1. gaseous Sc(OEt)3, name: triethoxoscandium: ωB97M-V//ωB97X-D3(BJ) Sc 4s character of the excess-electron orbital in the relaxed anion 42 %, Sc 3d character of the excess-electron orbital in the relaxed anion 26 %, proportion of the additional electron's orbital in the relaxed negative ion not described by the free atoms' occupied shells 28 %, r.m.s. radius of the attached electron's orbital in the geometry-optimised anion 2.5 Å